Simulation summary

At the PBEsol level, ordered Cs0.5Rb0.5LiCdTe2 (C222, #21) shows a cell length a of 6.457 Å, a b of 15.31 Å, a c-axis length of 6.454 Å, a density ρ of 5.036 g/cm3 and an average nearest-neighbour interatomic distance of 3.044 Å.
According to SevenNet-0 (machine-learned potential), BaIrGa2 (P63/mmc, #194) has a G_Hill of 11.82 GPa, a Young's modulus E in the Hill approximation of 33.29 GPa, an energy per atom referenced to the Cmcm structure of 24.56 meV per atom, an isotropic Poisson ratio (VRH) of 0.408, an isotropic aggregate VP of 3.051 km s⁻¹ and a polycrystalline transverse sound velocity of 1.204 km s⁻¹.
At the revPBE0 level, MnGe2SSe2 (Imm2, #44) shows a magnetic moment of 0.83 Bohr magnetons per atom.
At the HSE06+D3 level, C9H6CrO3 (P21/m) (at 3 GPa) shows an effective mass of electrons of 2.01 m₀.
According to MACE-MPA-0 (machine-learned potential), LiSe8 (Cm, #8) (remark: doubtful: it relaxed to a cell whose proportions differ from the given one's by over 8%) has a ΔEf of -0.09 eV per atom.
At the WC level, RbSbV2O6 (I-42m, #121) (9 GPa) shows a magnetic moment of 0.00 Bohr magnetons per atom.
At the SCAN level, La2Zr2O7 pyrochlore (-2% biaxial strain parallel to (001)) shows an effective mass of electrons of 1.00 m₀.
At the SCAN+rVV10 level, SrPtPb (P213) shows a D(E) averaged from about 0.4 eV below to about 0.4 eV above EF of 0.461 states/eV per atom.